DFT results

When O_i near the a-HfO2/1L-WS2 interface (0.3 Å into the monolayer WS2 from interface 1, bonded to 3 Hf at charge +1, bonded to 3 Hf at charge -2) is calculated with HISS (remark: one site in one model; a metastable level in HSE06; its depth differs with its charge; the same calculation in HSE06 missed its lab check), the transition level above valence band of monolayer WS2 (-1/-2) is 0.27 eV.